GGA-PBEsol gives a free-standing 2D crystal of ordered Sn₀.₅Ge₀.₅Se₂ (-1.2% equibiaxial in-plane strain) a CBM depth below vacuum of 5.4 eV.